DFT results

## RhNi6Cu [P4/mmm, #123]
DFT (PBEsol) results
formation energy: 0.03 eV/atom

## SiI3F [Pnma, #62], at 4.5 gigapascals
B3PW91 results
calculated Eg: 4.16 eV